Calculated properties

SnF₃ (space group P6/mmm) / r2SCAN+rVV10 / calculated Eg 0.0 eV
Sc6Si10O29 (space group C2) / an optimally tuned hybrid / calculated Eg 8.2 eV